Simulation summary

Co₃NiSi₈ in Cmmm, external pressure of 15 GPa / LDA (VWN) / density of states within about 0.4 eV of the Fermi level 0.235 states/eV per atom
Pt₄S₃Se₅ in P3m1, ε_biax = -2.4% in the (0001) plane / DFT-LDA / density of states within about 0.4 eV of the Fermi level 0.222 states/eV per atom